{"compound": "interstitial hydrogen in amorphous indium gallium oxide (In:Ga = 1:5)", "system": "E_F at the CBM, referenced to ½H2", "method": "DD-PBE0", "remark": "a learned potential made the glass; the activation energy is too high, to judge by measurements", "sample-to-sample σ of the lowest-site formation energy plus long-range migration barrier, q = +1 [eV]": 0.12}